Task: estimate the DFT-r2SCAN result for Al4Pt3RhLa2 (No. 115).
Answer: average partial charge on lanthanum by Bader partitioning 1.61 e, average partial charge on rhodium by Bader partitioning -1.60 e, average partial charge on platinum by Bader partitioning -2.91 e and average partial charge on aluminum by Bader partitioning 1.78 e

Task: estimate the DFT-r2SCAN result for ScPd14In (P4/mmm).
Answer: average partial charge on scandium by Bader partitioning 1.67 e, average partial charge on palladium by Bader partitioning -0.18 e and average partial charge on indium by Bader partitioning 0.88 e